First-principles data

Calculations on a substitutional technetium impurity at the indium site (Tc_In) in bixbyite indium oxide (In site type: 6 × O at mean 2.19 Å, spin polarization 1 μB at q = +3 and 2 μB at q = +2) with DD-r2SCAN (remark: the host also self-traps holes; from an extrapolated curve; such barriers missed their lab check, and real ones can be far lower) yield a classical hole trapping barrier from configuration-coordinate potential energy curves, defect charge +2 before capture of 0.00 eV.

With PBEsol + defect scattering theory, we obtain for O at a vacancy of Ni near Ni on Al's site in orthorhombic Ni5Al3 [Cmmm] (replacing one 2b Al atom, with the a axis shorter than b) (remark: not checked against measurements; probably only metastable against splitting into two defects; another form has nearly the same energy; it's magnetic in only some functionals) a direction-averaged residual resistivity per atomic percent in the dilute limit of 40.4 μΩ cm per at.%.

With r2SCAN+rVV10, we obtain for an unsupported (001) nanosheet comprising 6 cationic layers of m-Hf0.5Zr0.5O2 (P21/c) (2×1 lateral cell, Hf and Zr alternating plane by plane, bare surfaces, 1 Ca on Hf sites and 1 O vacancy per 53 Å² cell, dopants in the middle layers) (remark: not checked against measurements) an average effective coordination number of Ca of 5.6, an average Ca–ligand distance in the first coordination shell of 2.265 Å, a mean Bader charge q_B of calcium of 1.57 e, a shortest Ca–V_O distance of 1.98 Å and an average change in bond vectors far from the dopants of 0.16 Å.

With HSE06//r2SCAN+rVV10, we obtain for originally adsorbate-free Si(100) with buckled dimer rows in p(2×2) order, with 1.7 I nm⁻² added by adsorption (1.18 nm² slab cell) (remark: r2SCAN+rVV10 missed its lab check on level shifts) a vacuum level shift relative to the unmodified surface, referenced to the electrostatic potential deep in the slab of 0.15 eV.